formula, functional, remark, log10 of the rate constant of the forward reaction in s⁻¹ at 200 °C, log10 of the rate constant of the forward reaction in s⁻¹ at 300 °C, log10 of the rate constant of the forward reaction in s⁻¹ at 400 °C, "log10(k_rev/s⁻¹) at 300 °C, per site at unit coverages"
the reaction CH2C(CH)O* → CHC(CH)O* + H* on Ru(10-15), harmonic transition-state theory on r2SCAN+rVV10//rev-vdW-DF2, the same calculation in rev-vdW-DF2 missed its lab check on barriers, 5.7, 7.0, 7.9, 6.3